First-principles data

Cu3NiO6 in Cmmm, (021) surface
functional: r2SCAN
adsorption energy of H by r2SCAN: -2.19 eV

hexagonal V3AsTe3 (10-10) in No. 176, slab: large
functional: r2SCAN
adsorption energy of H by r2SCAN: -0.45 eV
adsorption energy of S by r2SCAN: -1.34 eV
adsorption energy of H less that of S by r2SCAN: 0.89 eV

1T-TiTe2 (0001)
functional: r2SCAN
adsorption energy of H by r2SCAN: 0.85 eV

tetragonal AlFeSi (110) in No. 107
functional: r2SCAN
adsorption energy of H by r2SCAN: -0.154 eV

rhombohedral Rh9Y4Si5 (0001) in No. 166
functional: r2SCAN
adsorption energy of H by r2SCAN: -0.67 eV
adsorption energy of S by r2SCAN: -2.784 eV
adsorption energy of H less that of S by r2SCAN: 2.11 eV

hexagonal Hf3Se4 (10-10) in No. 176
functional: r2SCAN
adsorption energy of H by r2SCAN: -1.49 eV

orthorhombic Ga4Pt4Ac3 (114) in No. 71
functional: r2SCAN
adsorption energy of H by r2SCAN: -0.44 eV
adsorption energy of O by r2SCAN: -2.12 eV
adsorption energy of H less that of O by r2SCAN: 1.68 eV

Ti3TaN2 in Cmcm, (100) surface
functional: r2SCAN
adsorption energy of H by r2SCAN: -1.33 eV

NiAs-type TiSb (10-10) in No. 194
functional: r2SCAN
adsorption energy of H by r2SCAN: -0.77 eV
adsorption energy of S by r2SCAN: -2.43 eV
adsorption energy of H less that of S by r2SCAN: 1.66 eV

rhombohedral Zr5C3N2 (10-110) in No. 166
functional: r2SCAN
adsorption energy of H by r2SCAN: -0.31 eV

ErPtGa in Pnma, (210) surface
functional: r2SCAN
adsorption energy of H by r2SCAN: -0.61 eV
adsorption energy of S by r2SCAN: -2.279 eV
adsorption energy of H less that of S by r2SCAN: 1.67 eV

tetragonal AuMn7N2 (001) in No. 123
functional: r2SCAN
adsorption energy of H by r2SCAN: -0.20 eV
adsorption energy of N by r2SCAN: -1.17 eV
adsorption energy of H less that of N by r2SCAN: 0.97 eV